DFT results

Formula	System	Method	Remark	Core-level Mg 2p3/2 binding energy (from the vacuum level of the adsorbate-free surface, calibrated to one measured line) [eV]
bare MgO(100)	surface Mg atom (bonded to 5 O, and to O of the adsorbate; 0.1 Å above the adsorbate-free surface's top heavy atom; one of 4 alike) beside intact adsorbed Ti(OiPr)4, coverage 0.57 per nm²	PBEsol ΔSCF on r²SCAN+rVV10 geometries	its lab check passed, but had no case like this; its calibration, in a metal, may not carry over	53.60